VPt7 (100) (I4/mmm), 7.8-Å-thick slab | HSE06 | electronic density of states near the Fermi level (within about 0.2 eV): 0.556 states/eV per atom | DOS spin polarization near EF: 14.45 % | highest spin magnetic moment among all atomic sites: 2.165 Bohr magnetons
Ni4GeSi3 (Pmn21), (100) surface, 8.3 Å film | r2SCAN | electronic density of states near the Fermi level (within about 0.2 eV): 0.392 states/eV per atom
Mg4AgIn5, thin film exposing the (110) face, ca. 9 Å thick, outermost indium exchanged for tin | r2SCAN | electronic density of states near the Fermi level (within about 0.2 eV): 0.351 states/eV per atom
UB12 (uranium dodecaboride) (Fm-3m), (001) facet, 7.4-Å-thick slab | r2SCAN+rVV10 | electronic density of states near the Fermi level (within about 0.2 eV): 0.536 states/eV per atom
YZnGa3, thin film exposing the (100) face, ~8 Å thick | HSEsol (remark: doubtful) | electronic density of states near the Fermi level (within about 0.2 eV): 0.239 states/eV per atom
CaNi2Ga2 (100) (I4/mmm), 4.1-Å-thick slab | r2SCAN (remark: doubtful) | electronic density of states near the Fermi level (within about 0.2 eV): 0.417 states/eV per atom
ordered Ba0.75Ca0.25, thin film exposing the (110) face, ca. 14 Å thick, outermost barium exchanged for europium | PBEsol | electronic density of states near the Fermi level (within about 0.2 eV): 1.330 states/eV per atom | DOS spin polarization near EF: 18.90 % | highest spin magnetic moment among all atomic sites: 7.213 Bohr magnetons
Zr4GaPN2 (11-20) (P-6m2), 8.3-Å-thick slab | BEEF-vdW | electronic density of states near the Fermi level (within about 0.2 eV): 0.495 states/eV per atom
La2FePdO6 (R-3) | r2SCAN (remark: not the ground state) | electronic density of states near the Fermi level (within about 0.2 eV): 0.203 states/eV per atom | DOS spin polarization near EF: -100 % | highest spin magnetic moment among all atomic sites: 3.720 Bohr magnetons
Heusler ScCu2Al (110), 8.7-Å-thick slab | rVV10 | electronic density of states near the Fermi level (within about 0.2 eV): 0.577 states/eV per atom
V4W5 (110) (I4/mmm), 13.0-Å-thick slab | LDA | electronic density of states near the Fermi level (within about 0.2 eV): 0.795 states/eV per atom
Sc2GeS (R-3m) | r2SCAN | electronic density of states near the Fermi level (within about 0.2 eV): 0.223 states/eV per atom | Fermi-surface average of vF: 5.170 10⁵ m/s